Computed values

When CuCd2GaS4 (I-42m) (temperature: 300, grain: 20, mass of: Ga, mass: 114.8) is calculated with Boltzmann equation in r2SCAN, with Ga's mass set to 114.8, the mean lattice thermal conductivity at 300 K by the Boltzmann equation in r2SCAN, with one element's mass changed is 5.91 W/(m K), the lattice thermal conductivity in its best direction at 300 K by the Boltzmann equation in r2SCAN, with one element's mass changed is 6.07 W/(m K), the lattice thermal conductivity in its worst direction at 300 K by the Boltzmann equation in r2SCAN, with one element's mass changed is 5.60 W/(m K), the ratio of the best direction's lattice thermal conductivity to the worst's at 300 K by the Boltzmann equation in r2SCAN, with one element's mass changed is 1.08, the mean lattice thermal conductivity with one isotope of each element at 300 K by the Boltzmann equation in r2SCAN, with one element's mass changed is 5.99 W/(m K) and the mean width of the phonons, as a share of their frequency, at 300 K by the Boltzmann equation in r2SCAN, with one element's mass changed is 2.18 %.

We ran Boltzmann equation in r2SCAN, with Se's mass set to 127.6 on Zn4Se3S (R3m) (temperature: 300, mass of: Se, mass: 127.6) and found that its mean lattice thermal conductivity at 300 K by the Boltzmann equation in r2SCAN, with one element's mass changed is 14.34 W/(m K), its lattice thermal conductivity in its best direction at 300 K by the Boltzmann equation in r2SCAN, with one element's mass changed is 15.37 W/(m K), its lattice thermal conductivity in its worst direction at 300 K by the Boltzmann equation in r2SCAN, with one element's mass changed is 12.29 W/(m K), its ratio of the best direction's lattice thermal conductivity to the worst's at 300 K by the Boltzmann equation in r2SCAN, with one element's mass changed is 1.25, its mean lattice thermal conductivity with one isotope of each element at 300 K by the Boltzmann equation in r2SCAN, with one element's mass changed is 14.97 W/(m K) and its mean width of the phonons, as a share of their frequency, at 300 K by the Boltzmann equation in r2SCAN, with one element's mass changed is 1.20 %.

We ran Boltzmann equation in r2SCAN, with Al's mass set to 69.7 on CaAl4O7 (calcium dialuminate) (C2/c) (temperature: 300, mass of: Al, mass: 69.7) and found that its mean lattice thermal conductivity at 300 K by the Boltzmann equation in r2SCAN, with one element's mass changed is 8.41 W/(m K), its lattice thermal conductivity in its best direction at 300 K by the Boltzmann equation in r2SCAN, with one element's mass changed is 10.63 W/(m K), its lattice thermal conductivity in its worst direction at 300 K by the Boltzmann equation in r2SCAN, with one element's mass changed is 7.06 W/(m K), its ratio of the best direction's lattice thermal conductivity to the worst's at 300 K by the Boltzmann equation in r2SCAN, with one element's mass changed is 1.51, its mean lattice thermal conductivity with one isotope of each element at 300 K by the Boltzmann equation in r2SCAN, with one element's mass changed is 8.43 W/(m K) and its mean width of the phonons, as a share of their frequency, at 300 K by the Boltzmann equation in r2SCAN, with one element's mass changed is 1.19 %.

We ran Boltzmann equation in r2SCAN+rVV10, with Ca's mass set to 144.2 on Ca2SeBr2 (P-3m1) (temperature: 300, mass of: Ca, mass: 144.2) and found that its mean lattice thermal conductivity at 300 K by the Boltzmann equation in r2SCAN, with one element's mass changed is 3.02 W/(m K), its lattice thermal conductivity in its best direction at 300 K by the Boltzmann equation in r2SCAN, with one element's mass changed is 4.14 W/(m K), its lattice thermal conductivity in its worst direction at 300 K by the Boltzmann equation in r2SCAN, with one element's mass changed is 0.76 W/(m K), its ratio of the best direction's lattice thermal conductivity to the worst's at 300 K by the Boltzmann equation in r2SCAN, with one element's mass changed is 5.42, its mean lattice thermal conductivity with one isotope of each element at 300 K by the Boltzmann equation in r2SCAN, with one element's mass changed is 3.06 W/(m K) and its mean width of the phonons, as a share of their frequency, at 300 K by the Boltzmann equation in r2SCAN, with one element's mass changed is 1.44 %.

When MgCd2Te3 (Imm2) (temperature: 300, mass of: Cd, mass: 200.6) is calculated with Boltzmann equation in r2SCAN, with Cd's mass set to 200.6, the mean lattice thermal conductivity at 300 K by the Boltzmann equation in r2SCAN, with one element's mass changed is 3.51 W/(m K), the lattice thermal conductivity in its best direction at 300 K by the Boltzmann equation in r2SCAN, with one element's mass changed is 3.87 W/(m K), the lattice thermal conductivity in its worst direction at 300 K by the Boltzmann equation in r2SCAN, with one element's mass changed is 3.12 W/(m K), the ratio of the best direction's lattice thermal conductivity to the worst's at 300 K by the Boltzmann equation in r2SCAN, with one element's mass changed is 1.24, the mean lattice thermal conductivity with one isotope of each element at 300 K by the Boltzmann equation in r2SCAN, with one element's mass changed is 3.56 W/(m K) and the mean width of the phonons, as a share of their frequency, at 300 K by the Boltzmann equation in r2SCAN, with one element's mass changed is 2.01 %.

We ran Boltzmann equation in r2SCAN, with Na's mass set to 54.9 on ilmenite NaSbO3 (R-3) (temperature: 300, mass of: Na, mass: 54.9) and found that its mean lattice thermal conductivity at 300 K by the Boltzmann equation in r2SCAN, with one element's mass changed is 7.38 W/(m K), its lattice thermal conductivity in its best direction at 300 K by the Boltzmann equation in r2SCAN, with one element's mass changed is 9.50 W/(m K), its lattice thermal conductivity in its worst direction at 300 K by the Boltzmann equation in r2SCAN, with one element's mass changed is 3.14 W/(m K), its ratio of the best direction's lattice thermal conductivity to the worst's at 300 K by the Boltzmann equation in r2SCAN, with one element's mass changed is 3.03, its mean lattice thermal conductivity with one isotope of each element at 300 K by the Boltzmann equation in r2SCAN, with one element's mass changed is 7.40 W/(m K) and its mean width of the phonons, as a share of their frequency, at 300 K by the Boltzmann equation in r2SCAN, with one element's mass changed is 1.67 %.

When B1 magnesium selenide (temperature: 300, mass of: Se, mass: 32.1) is calculated with Boltzmann equation in r2SCAN, with Se's mass set to 32.1, the mean lattice thermal conductivity at 300 K by the Boltzmann equation in r2SCAN, with one element's mass changed is 10.96 W/(m K), the lattice thermal conductivity in its best direction at 300 K by the Boltzmann equation in r2SCAN, with one element's mass changed is 10.96 W/(m K), the lattice thermal conductivity in its worst direction at 300 K by the Boltzmann equation in r2SCAN, with one element's mass changed is 10.96 W/(m K), the ratio of the best direction's lattice thermal conductivity to the worst's at 300 K by the Boltzmann equation in r2SCAN, with one element's mass changed is 1.00, the mean lattice thermal conductivity with one isotope of each element at 300 K by the Boltzmann equation in r2SCAN, with one element's mass changed is 11.45 W/(m K) and the mean width of the phonons, as a share of their frequency, at 300 K by the Boltzmann equation in r2SCAN, with one element's mass changed is 1.93 %.

When MgSn(BO3)2 (R-3) (temperature: 300, grain: 20, mass of: Mg, mass: 118.7) is calculated with Boltzmann equation in r2SCAN, with Mg's mass set to 118.7, the mean lattice thermal conductivity at 300 K by the Boltzmann equation in r2SCAN, with one element's mass changed is 13.13 W/(m K), the lattice thermal conductivity in its best direction at 300 K by the Boltzmann equation in r2SCAN, with one element's mass changed is 14.02 W/(m K), the lattice thermal conductivity in its worst direction at 300 K by the Boltzmann equation in r2SCAN, with one element's mass changed is 11.34 W/(m K), the ratio of the best direction's lattice thermal conductivity to the worst's at 300 K by the Boltzmann equation in r2SCAN, with one element's mass changed is 1.24, the mean lattice thermal conductivity with one isotope of each element at 300 K by the Boltzmann equation in r2SCAN, with one element's mass changed is 14.04 W/(m K) and the mean width of the phonons, as a share of their frequency, at 300 K by the Boltzmann equation in r2SCAN, with one element's mass changed is 0.81 %.

We ran Boltzmann equation in r2SCAN, with S's mass set to 21.4 on Mg3ZnS4 (Pmn21) (temperature: 300, grain: 20, mass of: S, mass: 21.4) and found that its mean lattice thermal conductivity at 300 K by the Boltzmann equation in r2SCAN, with one element's mass changed is 14.42 W/(m K), its lattice thermal conductivity in its best direction at 300 K by the Boltzmann equation in r2SCAN, with one element's mass changed is 15.02 W/(m K), its lattice thermal conductivity in its worst direction at 300 K by the Boltzmann equation in r2SCAN, with one element's mass changed is 13.46 W/(m K), its ratio of the best direction's lattice thermal conductivity to the worst's at 300 K by the Boltzmann equation in r2SCAN, with one element's mass changed is 1.12, its mean lattice thermal conductivity with one isotope of each element at 300 K by the Boltzmann equation in r2SCAN, with one element's mass changed is 15.06 W/(m K) and its mean width of the phonons, as a share of their frequency, at 300 K by the Boltzmann equation in r2SCAN, with one element's mass changed is 1.10 %.

We ran Boltzmann equation in r2SCAN+rVV10, with Sb's mass set to 75 on Ga4GeSb2Se (I-42m) (temperature: 300, mass of: Sb, mass: 75.0) and found that its mean lattice thermal conductivity at 300 K by the Boltzmann equation in r2SCAN, with one element's mass changed is 10.15 W/(m K), its lattice thermal conductivity in its best direction at 300 K by the Boltzmann equation in r2SCAN, with one element's mass changed is 10.31 W/(m K), its lattice thermal conductivity in its worst direction at 300 K by the Boltzmann equation in r2SCAN, with one element's mass changed is 10.07 W/(m K), its ratio of the best direction's lattice thermal conductivity to the worst's at 300 K by the Boltzmann equation in r2SCAN, with one element's mass changed is 1.02, its mean lattice thermal conductivity with one isotope of each element at 300 K by the Boltzmann equation in r2SCAN, with one element's mass changed is 10.33 W/(m K) and its mean width of the phonons, as a share of their frequency, at 300 K by the Boltzmann equation in r2SCAN, with one element's mass changed is 1.10 %.

When Ga2TeS2 (I41md) (temperature: 300, mass of: Te, mass: 32.1) is calculated with Boltzmann equation in r2SCAN, with Te's mass set to 32.1, the mean lattice thermal conductivity at 300 K by the Boltzmann equation in r2SCAN, with one element's mass changed is 6.19 W/(m K), the lattice thermal conductivity in its best direction at 300 K by the Boltzmann equation in r2SCAN, with one element's mass changed is 6.36 W/(m K), the lattice thermal conductivity in its worst direction at 300 K by the Boltzmann equation in r2SCAN, with one element's mass changed is 5.86 W/(m K), the ratio of the best direction's lattice thermal conductivity to the worst's at 300 K by the Boltzmann equation in r2SCAN, with one element's mass changed is 1.08, the mean lattice thermal conductivity with one isotope of each element at 300 K by the Boltzmann equation in r2SCAN, with one element's mass changed is 6.30 W/(m K) and the mean width of the phonons, as a share of their frequency, at 300 K by the Boltzmann equation in r2SCAN, with one element's mass changed is 0.90 %.

We ran Boltzmann equation in r2SCAN, with Au's mass set to 24.3 on MgAuF5 (P-1) (temperature: 300, mass of: Au, mass: 24.3) and found that its mean lattice thermal conductivity at 300 K by the Boltzmann equation in r2SCAN, with one element's mass changed is 4.42 W/(m K), its lattice thermal conductivity in its best direction at 300 K by the Boltzmann equation in r2SCAN, with one element's mass changed is 6.63 W/(m K), its lattice thermal conductivity in its worst direction at 300 K by the Boltzmann equation in r2SCAN, with one element's mass changed is 2.75 W/(m K), its ratio of the best direction's lattice thermal conductivity to the worst's at 300 K by the Boltzmann equation in r2SCAN, with one element's mass changed is 2.41, its mean lattice thermal conductivity with one isotope of each element at 300 K by the Boltzmann equation in r2SCAN, with one element's mass changed is 4.43 W/(m K) and its mean width of the phonons, as a share of their frequency, at 300 K by the Boltzmann equation in r2SCAN, with one element's mass changed is 3.37 %.

We ran Boltzmann equation in r2SCAN, with O's mass set to 64 on La3GdO (Pm-3m) (temperature: 300, mass of: O, mass: 64.0) (remark: without scattering by electrons or spins; metallic, and in good metals electrons carry most of the heat; the lattice part leaves out scattering by electrons, so may be too high) and found that its mean lattice thermal conductivity at 300 K by the Boltzmann equation in r2SCAN, with one element's mass changed is 4.90 W/(m K), its lattice thermal conductivity in its best direction at 300 K by the Boltzmann equation in r2SCAN, with one element's mass changed is 4.90 W/(m K), its lattice thermal conductivity in its worst direction at 300 K by the Boltzmann equation in r2SCAN, with one element's mass changed is 4.90 W/(m K), its ratio of the best direction's lattice thermal conductivity to the worst's at 300 K by the Boltzmann equation in r2SCAN, with one element's mass changed is 1.00, its mean lattice thermal conductivity with one isotope of each element at 300 K by the Boltzmann equation in r2SCAN, with one element's mass changed is 4.95 W/(m K) and its lattice thermal conductivity along a at 300 K by the Boltzmann equation in r2SCAN, with one element's mass changed is 4.90 W/(m K).

When BaSr2Y6O12 (P-6) (temperature: 300, mass of: Ba, mass: 27.0) is calculated with Boltzmann equation in r2SCAN, with Ba's mass set to 27, the mean lattice thermal conductivity at 300 K by the Boltzmann equation in r2SCAN, with one element's mass changed is 3.50 W/(m K), the lattice thermal conductivity in its best direction at 300 K by the Boltzmann equation in r2SCAN, with one element's mass changed is 6.17 W/(m K), the lattice thermal conductivity in its worst direction at 300 K by the Boltzmann equation in r2SCAN, with one element's mass changed is 2.17 W/(m K), the ratio of the best direction's lattice thermal conductivity to the worst's at 300 K by the Boltzmann equation in r2SCAN, with one element's mass changed is 2.85, the mean lattice thermal conductivity with one isotope of each element at 300 K by the Boltzmann equation in r2SCAN, with one element's mass changed is 3.51 W/(m K) and the mean width of the phonons, as a share of their frequency, at 300 K by the Boltzmann equation in r2SCAN, with one element's mass changed is 3.16 %.

We ran Boltzmann equation in r2SCAN, with Ba's mass set to 40.1 on BaMn2As2 (barium manganese arsenide) (P-3m1) (temperature: 300, mass of: Ba, mass: 40.1) (remark: without scattering by spins) and found that its mean lattice thermal conductivity at 300 K by the Boltzmann equation in r2SCAN, with one element's mass changed is 7.07 W/(m K), its lattice thermal conductivity in its best direction at 300 K by the Boltzmann equation in r2SCAN, with one element's mass changed is 7.80 W/(m K), its lattice thermal conductivity in its worst direction at 300 K by the Boltzmann equation in r2SCAN, with one element's mass changed is 5.60 W/(m K), its ratio of the best direction's lattice thermal conductivity to the worst's at 300 K by the Boltzmann equation in r2SCAN, with one element's mass changed is 1.39, its mean lattice thermal conductivity with one isotope of each element at 300 K by the Boltzmann equation in r2SCAN, with one element's mass changed is 7.08 W/(m K) and its lattice thermal conductivity along a at 300 K by the Boltzmann equation in r2SCAN, with one element's mass changed is 7.80 W/(m K).

We ran Boltzmann equation in r2SCAN, with Pt's mass set to 73 on CaPtTeO6 (P312) (temperature: 300, mass of: Pt, mass: 73.0) and found that its mean lattice thermal conductivity at 300 K by the Boltzmann equation in r2SCAN, with one element's mass changed is 13.98 W/(m K), its lattice thermal conductivity in its best direction at 300 K by the Boltzmann equation in r2SCAN, with one element's mass changed is 18.06 W/(m K), its lattice thermal conductivity in its worst direction at 300 K by the Boltzmann equation in r2SCAN, with one element's mass changed is 5.82 W/(m K), its ratio of the best direction's lattice thermal conductivity to the worst's at 300 K by the Boltzmann equation in r2SCAN, with one element's mass changed is 3.11, its mean lattice thermal conductivity with one isotope of each element at 300 K by the Boltzmann equation in r2SCAN, with one element's mass changed is 14.30 W/(m K) and its mean width of the phonons, as a share of their frequency, at 300 K by the Boltzmann equation in r2SCAN, with one element's mass changed is 0.63 %.